[r2SCAN+rVV10] hydrogenated a-Si containing 10 atomic percent hydrogen (represented by H12Si108), one NH3 molecule, at one cell's lowest site, centred 2.58 Å from the nearest atom of the undisturbed glass, closest contact H to H 1.88 Å, at rest (remark: a learned potential made the glass; bonds of the glass change): guest harm. vib. freq. (7th highest, glass fixed) = 760 cm⁻¹, guest harm. vib. freq. (8th highest, glass fixed) = 740 cm⁻¹, guest harm. vib. freq. (9th highest, glass fixed) = 420 cm⁻¹, guest harm. vib. freq. (10th highest, glass fixed) = 180 cm⁻¹, guest harm. vib. freq. (11th highest, glass fixed) = 150 cm⁻¹, guest harm. vib. freq. (12th highest, glass fixed) = 130 cm⁻¹